| Formula | Case | Functional | Remark | Internuclear distance of the molybdenum-hydrogen bond [Å] | Minimum bond distance r_min(Mo–Mo) [Å] | Longest Mo-Mo bond distance [Å] |
|---|---|---|---|---|---|---|
| Mo(110) (clean surface) | surface Mo atom (bonded to 2 H and 10 Mo; level with the adsorbate-free surface's top heavy atom) beside the adsorbed product of the step H2 → H* + H* (H2 dissociates at a bond to H), θ = 0.89 nm⁻² | r2SCAN+rVV10 | the product may have lower forms | 1.93 | 2.66 | 3.14 |